First-principles data

Within r2SCAN, the point defect F(O) (next to 1 Fe and 2 Sb) in FeSbO4 [#65] (1/16 substitution) is found to have a lattice constant a of 6.417 Å, a lattice constant b of 6.752 Å, a lattice constant c of 3.128 Å, a mean distance from the doped site to its 3 nearest neighbours of 2.169 Å and a change in volume per atom of 1.711 %.
The (0001) surface of ReRu3 [P63/mmc] (6.4 Å film) was studied in optB88-vdW, where its density of states within about 0.2 eV of the Fermi level equals 0.774 states/eV per atom.
Within LDA, Ga substituting for Si (site 3 of 5) in Ge3Si5 [P3m1] (1 in 20) is found to have a substitution energy of 0.25 eV.
Within PET-OMat-S+D3(BJ) (machine-learned potential), the point defect Ga(Te)[0] (site 2 of 2) in GaIn5Te2Se4 [#156] (36-atom supercell, referenced to the pure elements) is found to have a formation energy of 1.63 eV.
Within PBEsol, ZnCd2MgS4 [#156] (remark: without LO-TO splitting) is found to have a highest zone-center phonon of 367 cm-1.
The (110) surface plane of CaF2-type CoSi2 (thickness t = 5.6 Å) was studied in PW91, where its calculated band gap equals 0.00 eV.
The (110) surface plane of Sn2GeSi [#12] (H-terminated 12.2 Å slab) was studied in PBE, where its calculated smallest direct gap equals 0.767 eV.
Within PBE+D3(BJ), an isolated sheet of BiSbS3 [#8] (layer count 3) (remark: doubtful) is found to have an electron affinity of 5.48 eV.
Ba2TiSnO6 [Fm-3m] was studied in PBE, where its highest zone-centre vibration of the computed cell equals 707.5 cm⁻¹.
An isolated sheet of CdCl2 [#166] (layer count 2) was studied in PBEsol+D3, where its electron affinity equals 4.36 eV.
The (110) surface plane of AlZnIr4B4 [#12] (thickness t = 5.7 Å) was studied in PBEsol, where its density of states within about 0.2 eV of the Fermi level equals 0.608 states/eV per atom.
The (100) surface plane of Sr2Li2CTe [#31] (thickness t = 8.2 Å) was studied in TPSS, where its electron affinity equals 2.00 eV.